{"compound": "EuRh9Ge4", "space_group": "I4/mcm", "method": "PBE+U", "largest on-site spin moment [μB]": 6.710}
{"compound": "calcite-type zinc carbonate", "method": "HSE06@PBE", "computed energy gap [eV]": 5.84}
{"compound": "PbCdSSe", "space_group": "Pmm2", "method": "HSEsol", "computed energy gap [eV]": 1.35}
{"compound": "ZrSi3C2Ge2", "space_group": "P3m1", "method": "GGA-PBE", "crystal density [g cm⁻³]": 4.746, "nearest-neighbor distance averaged over all atoms [angstrom]": 2.146, "lattice parameter a [angstrom]": 3.138, "unit cell dimension c [angstrom]": 14.15, "avg. NN distance at the Zr site (10 neighbors) [angstrom]": 3.014}